Simulation summary

## Y2Ta2C3 [C2/m], (001) surface, 16.3 Å film
DFT (LDA) results
electronic density of states near the Fermi level (within about 0.2 eV): 0.501 states/eV per atom

## Ti4Nb4Rh [I4/mmm]
HISS results
electronic density of states near the Fermi level (within about 0.2 eV): 1.067 states/eV per atom

## rhombohedral TaCaN₂ [#166]
DFT-PBEsol results
electronic density of states near the Fermi level (within about 0.2 eV): 0.317 states/eV per atom
avg. Fermi velocity v_F: 6.018 10⁵ m/s

## Nb8Ni [I4/mmm], (110) surface, 20.3 Å film
DFT-PBEsol results
electronic density of states near the Fermi level (within about 0.2 eV): 1.085 states/eV per atom

## trigonal Y₂BaS₃ [#164], (10-10) face, 3.4 Å thick layer
DFT-PBEsol results
electronic density of states near the Fermi level (within about 0.2 eV): 0.773 states/eV per atom

## La2Sb [P4/nmm], (100) surface, 9.2 Å film
v2-sregTM results
electronic density of states near the Fermi level (within about 0.2 eV): 1.449 states/eV per atom

## monoclinic ThBrCl [#11], ultrathin sheet, 1 layer thick
r2SCAN+SOC results
electronic density of states near the Fermi level (within about 0.2 eV): 0.422 states/eV per atom

## tetragonal PtRh₂ [#139], (100) face, 5.4 Å thick layer
DFT-PBEsol results
remark: doubtful
electronic density of states near the Fermi level (within about 0.2 eV): 2.099 states/eV per atom

## vanadium metal, (0001)-cut slab, thickness ~11 Å, Nb replacing the outermost V atoms
DFT (LDA) results
electronic density of states near the Fermi level (within about 0.2 eV): 1.589 states/eV per atom

## MgGaAs [C2], (001) surface, 7.5 Å film
DFT-PBEsol results
electronic density of states near the Fermi level (within about 0.2 eV): 0.063 states/eV per atom

## rhombohedral Ni₂TiHf [#166], (11-20) face, 8.3 Å thick layer
HSEsol results
electronic density of states near the Fermi level (within about 0.2 eV): 0.468 states/eV per atom

## tetragonal Ga₄La₉ [#87], (101) face, 4.7 Å thick layer
DFT-r2SCAN results
electronic density of states near the Fermi level (within about 0.2 eV): 1.542 states/eV per atom

## rhombohedral RhV₂C [#160]
DFT-PBEsol results
electronic density of states near the Fermi level (within about 0.2 eV): 0.736 states/eV per atom
avg. Fermi velocity v_F: 2.833 10⁵ m/s

## orthorhombic Ru₆Ti₅Sb [#71], (001) face, 13.0 Å thick layer
DFT-PBEsol results
electronic density of states near the Fermi level (within about 0.2 eV): 0.639 states/eV per atom

## Hf2TiIrO8, (010) film, about 10 Å thick ({110} on the underlying tetragonal axes), with S for the outermost O
DFT-r2SCAN results
electronic density of states near the Fermi level (within about 0.2 eV): 0.224 states/eV per atom
degree of spin polarisation around E_F: -96.44 %
highest spin magnetic moment among all atomic sites: 0.529 μB

## monoclinic FeZr₂Si₂ [#12], (010) face, 3.9 Å thick layer
SG4 results
electronic density of states near the Fermi level (within about 0.2 eV): 1.036 states/eV per atom

## hexagonal PtAs [#194]
DFT-r2SCAN results
electronic density of states near the Fermi level (within about 0.2 eV): 0.478 states/eV per atom
avg. Fermi velocity v_F: 6.636 10⁵ m/s

## hexagonal SrAs [#187], (11-20) face, 7.2 Å thick layer
DFT-PBEsol results
remark: doubtful
electronic density of states near the Fermi level (within about 0.2 eV): 0.517 states/eV per atom

## rhombohedral CuAgBa₂ [#160], (11-20) face, 6.9 Å thick layer
r2SCAN+SOC results
electronic density of states near the Fermi level (within about 0.2 eV): 0.719 states/eV per atom

## tetragonal AuPd₄Sc₅ [#123], (110) face, 9.2 Å thick layer
DFT-r2SCAN results
electronic density of states near the Fermi level (within about 0.2 eV): 0.645 states/eV per atom

## monoclinic TaHf₂S₄Se₂ [#12], ultrathin sheet, 1 layer thick
HSE06+D3(BJ) results
electronic density of states near the Fermi level (within about 0.2 eV): 0.259 states/eV per atom

## TaRu2Ge [I4/mmm], (100) surface, 6.2 Å film
r2SCAN+SOC results
electronic density of states near the Fermi level (within about 0.2 eV): 0.894 states/eV per atom

## tetragonal Co₂TaTi [#123], (110) face, 8.0 Å thick layer
DFT (LDA) results
electronic density of states near the Fermi level (within about 0.2 eV): 0.892 states/eV per atom

## Pd5Au7, (100) film, about 13 Å thick ({10-12} on the underlying hexagonal axes), with Ag for the outermost Au
DFT-r2SCAN results
electronic density of states near the Fermi level (within about 0.2 eV): 0.484 states/eV per atom

## tetragonal La₄Ba [#139], (101) face, 11.0 Å thick layer
DFT-PBEsol results
electronic density of states near the Fermi level (within about 0.2 eV): 1.629 states/eV per atom

## rock-salt yttrium monosulphide [#225], (001) face, 13.6 Å thick layer
mBEEF results
electronic density of states near the Fermi level (within about 0.2 eV): 0.388 states/eV per atom

## ThPtIn [P-62m], (10-10) surface, 6.5 Å film
r2SCAN+SOC results
electronic density of states near the Fermi level (within about 0.2 eV): 1.101 states/eV per atom

## PtTa2S4Se2 [C2/m]
v2-sregTM results
electronic density of states near the Fermi level (within about 0.2 eV): 0.163 states/eV per atom

## hexagonal PdPt₂La₃Mg₃ [#189]
r2SCAN+SOC results
electronic density of states near the Fermi level (within about 0.2 eV): 0.730 states/eV per atom

## orthorhombic Pd₅Fe [#65], (010) face, 17.2 Å thick layer
DFT-r2SCAN results
electronic density of states near the Fermi level (within about 0.2 eV): 0.741 states/eV per atom
degree of spin polarisation around E_F: -47.84 %
highest spin magnetic moment among all atomic sites: 3.517 μB

## orthorhombic PtY₂Si [#38], (010) face, 7.9 Å thick layer
TASK results
electronic density of states near the Fermi level (within about 0.2 eV): 0.582 states/eV per atom

## hexagonal NiMg [#194], (10-10) face, 12.9 Å thick layer
DFT (LDA) results
electronic density of states near the Fermi level (within about 0.2 eV): 0.621 states/eV per atom